[HSE] TlCuAgInCl6 [R3] (remark: doubtful: it includes the strain energy of another functional's geometry): ΔE_mix vs. R-3 TlCu2InCl6 and R-3 TlAg2InCl6 = 6.725 meV/atom